Calculated properties

At the HISS level, a neutral Mo vacancy defect in W<sub>5</sub>Mo<sub>3</sub> in R32 (periodic cell with 32 atoms) shows an electronic DOS in a window of about ±0.4 eV centered on the Fermi energy of 0.378 states/eV per atom.

According to r²SCAN, GeSiC in I41md has a formation energy of 0.4 eV per atom.

According to HSE, a neutral Ge vacancy defect (site 6 of 6) in Ge<sub>6</sub>SSe<sub>4</sub>Te in P1 (24 atoms per supercell, pure elements as reference) (remark: doubtful: it includes the strain energy of another functional's geometry) has an E<sub>form</sub> of 0.0 eV.

At the HSE level, a Nb<sub>8</sub>Rh(110) slab in I4/mmm (20.5-Å-thick slab) (remark: doubtful: it includes the strain energy of another functional's geometry) shows an E<sub>surf</sub> of 2.6 J m⁻².

At the GGA-PBEsol level, a NbCr(110) slab in Pm-3m (6.5-Å-thick slab) shows an electronic DOS in a window of about ±0.2 eV centered on the Fermi energy of 1.282 states/eV per atom, a spin polarisation in the vicinity of the Fermi level of -2.50 % and a largest on-site spin moment of 1.417 μB.

According to r²SCAN, the (10-10) surface of Ti3Pd4In2 in P-3m1 (3.8 Å film) has an average nearest-neighbor distance of 2.603 Å, a slab thickness d between the centres of the outermost atoms of 2.921 Å and a minimum interatomic distance of 2.355 Å.

At the r²SCAN level, B<sub>2</sub>Al<sub>3</sub>N<sub>5</sub> in Imm2 shows a crystallographic density D<sub>x</sub> of 3.371 g cm⁻³, an average nearest-neighbor distance of 1.688 Å, a unit cell dimension a of 2.868 Å, a lattice constant b of 14.28 Å, a c of 4.153 Å and a mean interatomic distance between boron and its 4 nearest neighbouring atoms of 1.644 Å.

According to DFT-LDA, a Bi<sub>2</sub>AsTe(10-10) slab in R-3m (6.5-Å-thick slab) (remark: doubtful) has an electronic DOS in a window of about ±0.2 eV centered on the Fermi energy of 0.459 states/eV per atom.

At the r2SCAN+rVV10 level, a substitutional Zr impurity at the Ta site in Zn<sub>3</sub>Ta<sub>2</sub>O<sub>8</sub> in C2/c (on 1 of 4 sublattice sites) shows a net spin magnetization integrated over the cell of 1 μB and a largest on-site spin moment of 0.164 μB.

According to GGA-PBEsol, a film, in (110) orientation, of WIr<sub>3</sub>Co<sub>2</sub> (thickness t ≈ 8 Å (ordered-cell indices), Ru substitution at the outermost Co sites) has an electron work function of 4.8 eV.

According to HISS, a Co<sub>3</sub>Al<sub>2</sub>Si(110) slab in P4/mmm (5.9-Å-thick slab) (remark: doubtful: the result may owe much to the strain of another method's geometry) has an electron work function of 4.6 eV.

According to PET-OMat-S (machine-learned potential), YNiGeSi in Cmcm has a lowest zone-center optical phonon frequency (negative if imaginary) of 69.49 1/cm.

According to r²SCAN, a substitutional C impurity at the B site in LaNi<sub>4</sub>B in P6/mmm (on 1 of 6 sublattice sites) has a substitutional energy of 1.1 eV.

According to r²SCAN, a substitutional Ga impurity at the Al site in Pt<sub>7</sub>Al in Fm-3m (on 1 of 4 sublattice sites) has a substitutional energy of 0.9 eV.

At the B3LYP level, S substituting for O in CaCu3O4 in Cmmm (12.5% S) (remark: doubtful: a hybrid seldom loses a moment, so this one has probably kept a false state from its start) shows a theoretical widest DOS gap near the Fermi level E<sub>F</sub> of 1.820 eV, a theoretical energy gap between occupied and unoccupied states of 1.820 eV, a net spin magnetization integrated over the cell of 0.000 μB and a largest on-site spin moment of 0.629 μB.

According to r²SCAN, a neutral Sb vacancy defect (next to 4 Ga) in Ga<sub>5</sub>Al<sub>2</sub>As<sub>5</sub>Sb<sub>2</sub> in Cm (periodic cell with 42 atoms) (remark: doubtful: the moment doesn't fit the electron count, so bands are partly filled on this k-mesh) has a net spin magnetization integrated over the cell of 0.513 μB and a largest on-site spin moment of 0.056 μB.

According to r²SCAN, the (100) surface of Au4GaSnSb2 in I4/mmm (11.2 Å film) has an average nearest-neighbor distance of 2.712 Å, a slab thickness d between the centres of the outermost atoms of 9.009 Å and a minimum interatomic distance of 2.625 Å.

At the HSE level, a Ru<sub>2</sub>CoNi<sub>2</sub>Al<sub>3</sub>(11-20) slab in R3m (8.2-Å-thick slab) shows a net magnetic moment μ of 0.5 μB per atom.

According to r2SCAN+D3(BJ), a free-standing 2D crystal of CuF<sub>3</sub> (copper trifluoride) in C2/m (number of layers: 1) has a net magnetic moment μ of 0.5 μB per atom.

According to HSE, a substitutional Bi impurity at the Sn site (site 2 of 5) in Sn<sub>5</sub>Ge<sub>8</sub>Si in Cm (on 1 of 15 sublattice sites) (remark: doubtful) has a substitutional energy of 0.9 eV.

At the HSE level, a trirutile Cr<sub>2</sub>TeO<sub>6</sub>(001) slab (4.6-Å-thick slab) shows an ionisation energy of 5.8 eV.

At the PET-OMAD-S (machine-learned potential) level, a Pt<sub>4</sub>CuAl<sub>3</sub>(100) slab in Fmmm (7.9-Å-thick slab) shows an E<sub>surf</sub> of 1.7 J m⁻².

According to r²SCAN, a sphalerite-type cadmium(II) selenide(110) slab (4.3-Å-thick slab) has a theoretical energy band gap of 2.3 eV. In experiments on bulk CdSe (zincblende, F-43m), the band gap is 1.67 eV.

According to vdW-DF-cx, a neutral Te vacancy (site 1 of 4) in Ti2WMoTe8 in P-6m2 (48-atom cell, from the pure elements) (remark: doubtful: it includes the strain energy of another functional's geometry) has an E<sub>form</sub> of 1.3 eV.